Calculated properties

PET-MAD-S 1.6+D3(BJ) (machine-learned potential) gives Bi3InS6 (space group R3m) (+1.5% biaxial strain in the (0001) plane) a wavenumber of the lowest-lying optical phonon at the Brillouin zone centre (negative if imaginary) of 20.09 cm⁻¹.
hybrid DFT (HSE06) gives SnGe12Si3 (space group P3m1) a calculated electronic band gap of 0.2 eV.